Task: estimate the PBE+U result for CsFeZn3F9 (P-6c2).
Answer: net magnetic moment 0.29 μB per atom

Task: estimate the PET-OMAD-S (machine-learned potential) result for rhombohedral ordered In1.5Ga0.5O3 (R3) (-3% isotropic strain within the (0001) plane).
Answer: energy relative to the unstrained cell 21.81 meV/atom and mean in-plane stress, positive in tension -10.04 GPa

Task: estimate the r2SCAN+D3(BJ)-ATM result for a sheet of NaNbCl6 (+1.5% biaxial strain in its plane).
Answer: electron affinity 5.40 eV

Task: estimate the LDA result for trigonal ordered AlP0.5As0.5 (P3m1).
Answer: density 3.139 g/cm³, mean distance to the nearest neighbour 2.378 Å, lattice constant a 3.911 Å, lattice constant c 19.16 Å and mean distance from the Al site to its 4 nearest neighbours 2.395 Å